First-principles data

## Mn2GeTe4 (space group Pnma)
r2SCAN+rVV10 results
E_f: -0.32 eV atom⁻¹

## ZrNbCo (space group Fddd)
r²SCAN results
E_f: -0.09 eV atom⁻¹

## SrBiTaO6 (space group P-31c)
r²SCAN results
E_f: -2.33 eV atom⁻¹

## Y4GaSe3 (space group Pm-3m)
r²SCAN results
E_f: -1.76 eV atom⁻¹

## La2RuCuZn (space group P21/m)
r²SCAN results
E_f: -0.24 eV atom⁻¹

## VIrSn (space group F-43m)
r²SCAN results
E_f: -0.40 eV atom⁻¹

## NdGaGe2O7 (space group P21/c)
r²SCAN results
E_f: -2.37 eV atom⁻¹

## Zr5FeSb3 (space group P63/mcm)
r²SCAN results
E_f: -0.70 eV atom⁻¹

## LaYPd2Ga2 (space group P-3m1)
r²SCAN results
E_f: -0.89 eV atom⁻¹

## W3Pt11 (space group Amm2)
r²SCAN results
E_f: -0.26 eV atom⁻¹

## MnCrTi(PO4)3 (space group R3c)
r2SCAN+U results
E_f: -2.63 eV atom⁻¹

## CaY2F8 (space group P4/mmm)
r²SCAN results
E_f: -4.34 eV atom⁻¹

## TiNb5Ir2 (space group P-4m2)
r²SCAN results
E_f: -0.53 eV atom⁻¹

## Gd2PCl2 (space group P-3m1)
r2SCAN+rVV10 results
E_f: -2.25 eV atom⁻¹

## CsCrP2Se2S5 (space group C2)
r2SCAN+rVV10 results
E_f: -0.69 eV atom⁻¹

## ordered Mg0.125Zn0.875 (space group Fm-3m)
r²SCAN results
E_f: 0.03 eV atom⁻¹

## Pd3PtIn4 (space group R3)
r²SCAN results
E_f: -0.57 eV atom⁻¹

## Mn2InGaO6 (space group R3)
r2SCAN+U results
E_f: -1.99 eV atom⁻¹

## BaCa2Au4 (space group Immm)
r²SCAN results
E_f: -0.84 eV atom⁻¹

## Y5Ga2Ge (space group I4/mcm)
r²SCAN results
E_f: -0.68 eV atom⁻¹

## Tl2U3HfO12 (space group R-3m)
r²SCAN results
E_f: -2.93 eV atom⁻¹

## Li2EuGe (space group Pmmn)
r²SCAN results
E_f: -0.49 eV atom⁻¹

## Tl2WBr8 (space group C2/m)
r2SCAN+rVV10 results
E_f: -0.60 eV atom⁻¹

## La2FeSi (space group R3m)
r2SCAN+rVV10 results
E_f: -0.29 eV atom⁻¹